DFT results

| formula | system | method | remark | result |
|---|---|---|---|---|
| Ru(0001) surface with a 1/4 ML p(2×2) oxygen adlayer in hcp hollow sites | surface Ru atom (bonded to 9 Ru, and to O and C of the adsorbate; 1.2 Å below the adsorbate-free surface's top heavy atom; one of 3 alike) beside intact adsorbed tricarbonyl(2,3-dimethylbutadiene)ruthenium, coverage 0.99 per nm² | RPBE ΔSCF on r²SCAN+rVV10 geometries | its lab check passed, but had no case like this; at best metastable, as a reacted form is lower | ruthenium 3d5/2 electron binding energy below the Fermi level after calibration against a single experimental peak 279.85 eV; Ru 3d5/2 core-level shift with respect to the substrate line -0.15 eV |
| RuAl(110) (clean surface) | Ru atom (in C12H13Ru; bonded to 7 C, and to 2 Al and Ru of the surface) of reacted (benzene)(1,3-cyclohexadiene)ruthenium (split into C12H13Ru (on Al and Ru) and H (on Ru)), coverage 1.00 per nm² | PBEsol ΔSCF on r²SCAN+rVV10 geometries | its lab check passed, but had no case like this; its calibration, in a metal, may not carry over; other products may be lower; less sure for a transition metal in a compound | ruthenium 3d5/2 electron binding energy below the Fermi level after calibration against a single experimental peak 279.79 eV |